Calculated properties

Task: estimate the BEEF-vdW on rescaled rev-vdW-DF2 geometries result for interstitial H in the Ru(101̄1) subsurface (hydrogen overlayer of 10.6 atoms/nm² (7 per cell), most loosely bound atom at its most stable interstitial site within a depth of 2.15 Å, others left adsorbed) (remark: the same calculation in rev-vdW-DF2 missed its lab check on pure metals).
Answer: energy referenced to hydrogen adsorbed on the surface 0.98 eV

Task: estimate the r2SCAN+rVV10 on rescaled rev-vdW-DF2 geometries result for interstitial H in the Pd(111) subsurface (10.1 H/nm² adlayer (6 per cell), weakest-bound atom placed in its most stable position 2.15 to 4.3 Å beneath the surface, all others adsorbed) (remark: the same calculation in rev-vdW-DF2 missed its lab check on pure metals).
Answer: energy referenced to hydrogen adsorbed on the surface 0.49 eV